Relaxed structures from a DFT study of the aqueous cleavage of the Sc-O bond of Sc(OH)2(H2O)-OSi(OH)3 (a cluster model of a silicate of Sc) by OH⁻; 3 further explicit waters, hydrolysis

They can include metastable forms and fragments. Learned potentials proposed many of the starting structures.

The reactants' complex (14 H, 11 O, 1 Sc and 1 Si atoms, charge -1, singlet), relaxed in B3LYP-D4 in a continuum of water:
27
pbc="F F F"
O -1.018 -3.125 -2.002
Si -1.155 -1.515 -1.659
O -0.707 -0.837 -3.089
O -2.724 -1.182 -1.29
O -0.212 -1.023 -0.444
Sc -0.318 0.608 0.798
O -2.34 0.619 0.574
O 0.003 2.332 -0.192
O -0.31 0.614 2.825
O -0.375 1.846 -2.796
O 2.072 0.164 3.807
O 2.331 -1.855 -0.424
O 1.941 0.399 1.071
H -1.328 -3.747 -1.328
H -0.577 0.146 -3.042
H -2.767 -0.47 -0.58
H -2.909 1.371 0.783
H 0.857 2.776 -0.089
H -0.241 2.054 -1.823
H -1.136 0.616 3.327
H -1.179 2.324 -3.047
H 1.108 0.36 3.591
H 2.405 0.959 4.248
H 2.72 -1.699 -1.297
H 1.364 -1.637 -0.525
H 2.199 0.286 2.017
H 2.293 -0.384 0.583

The products' complex (14 H, 11 O, 1 Sc and 1 Si atoms, charge -1, singlet), relaxed in B3LYP-D4 in a continuum of water:
27
pbc="F F F"
O -3.046 -1.02 -1.183
Si -1.961 -1.033 -2.407
O -2.651 -1.678 -3.751
O -1.539 0.479 -2.86
O -0.652 -1.934 -2
Sc -0.105 0.641 0.783
O 0.031 1.583 2.567
O -2.116 0.304 0.857
O -0.194 1.673 -0.956
O 2.863 -1.577 -0.032
O 2.539 1.705 3.341
O 2.156 0.962 0.724
O 0.257 -1.347 0.427
H -2.745 -0.513 -0.354
H -2.969 -2.591 -3.707
H -1.008 0.994 -2.17
H -0.728 1.642 3.163
H -2.703 1.04 1.082
H 2.997 -1.694 -0.984
H 0.629 2.058 -1.288
H 1.873 -1.63 0.104
H 2.811 2.627 3.453
H 1.546 1.734 3.193
H 2.516 1.206 1.61
H 2.615 0.134 0.443
H -0.134 -2 1.025
H -0.282 -1.765 -1.082

The products' complex (14 H, 11 O, 1 Sc and 1 Si atoms, charge -1, singlet), relaxed in B3LYP-D4 in a continuum of water:
27
pbc="F F F"
O -2.602 -1.51 -1.238
Si -1.672 -1.558 -2.585
O -2.508 -2.314 -3.785
O -1.386 -0.059 -3.172
O -0.283 -2.375 -2.304
Sc 0.456 0.49 0.339
O 1.043 -1.388 -0.322
O -1.492 -0.063 0.607
O 0.163 1.241 -1.54
O 0.375 2.275 1.401
O 1.103 -0.331 2.395
O 2.705 1.026 0.139
O 0.302 1.739 3.933
H -2.217 -0.953 -0.478
H -2.782 -3.23 -3.636
H -0.774 0.5 -2.582
H 1.321 -2.065 0.31
H -2.1 0.606 0.951
H -0.133 3.005 1.022
H 0.922 1.63 -1.997
H 1.02 2.204 4.387
H 0.842 0.284 3.128
H 0.747 -1.202 2.627
H 3.048 1.699 0.747
H 3.333 0.288 0.183
H 0.299 2.099 2.984
H 0.269 -2.035 -1.514

The reactants' complex (14 H, 11 O, 1 Sc and 1 Si atoms, charge -1, singlet), relaxed in B3LYP-D4 in a continuum of water:
27
pbc="F F F"
O -2.009 -2.426 -1.92
Si -1.734 -0.983 -1.148
O -2.051 0.223 -2.226
O -2.863 -1.033 0.051
O -0.25 -0.809 -0.559
Sc 0.973 0.916 -0.378
O -1.829 0.061 2.331
O 0.031 1.803 -1.972
O -0.202 1.682 1.111
O 2.518 2.214 -0.27
O 2.263 -0.299 -1.876
O 0.098 -1.984 1.828
O 2.138 -0.332 1.184
H -1.596 -2.536 -2.788
H -1.32 0.921 -2.211
H -2.584 -0.623 0.907
H -2.382 0.535 2.969
H -0.144 2.754 -1.932
H 3.28 2.101 0.312
H 0.13 2.425 1.633
H -1.208 0.752 1.919
H 3.227 -0.216 -1.808
H 2.082 -1.252 -1.897
H -0.537 -1.436 2.33
H -0.076 -1.687 0.892
H 2.531 0.194 1.897
H 1.511 -0.965 1.621
